DFT results

According to transition-state theory on RPBE with PBEsol's prefactor, a single Co adatom at a close-packed step on vicinal Pd(100) (remark: the same calculation in r2SCAN+rVV10 missed its lab check on barriers; the slab's magnetism may be an artefact) has a step-edge diffusion hop rate per path along the lower side of the step at 25 °C of 220 s⁻¹, a step-edge diffusion hop rate per path along the lower side of the step at 100 °C of 28000 s⁻¹, a step-edge diffusion hop rate per path along the lower side of the step at 250 °C of 6.7e+06 s⁻¹ and a step-edge diffusion hop rate per path along the lower side of the step at 400 °C of 1.4e+08 s⁻¹.
According to r2SCAN+rVV10, an N atom (in C6H19N3OTa; bonded to 2 C and Ta, and to Hf of the surface) of the adsorbed product of the step O-Ta(NMe2)4* + H2O → O-Ta(NMe2)3(OH)* + HNMe2 (earlier: Ta(NMe2)5 binds at O-H and loses NMe2 as HNMe2) on hydroxylated monoclinic HfO2(-111), with 2.3 terminal OH and 2.3 bridging OH per nm² (coverage 0.76 per nm²) (remark: the product may have lower forms) has a nitrogen–carbon bond length of 1.47 angstrom, a nitrogen–tantalum bond length of 2.18 angstrom, a N(adsorbate)-Hf(surface) bond distance of 2.33 angstrom and a vertical offset Δz from the highest non-H atom of the pre-adsorption surface of 0.7 angstrom.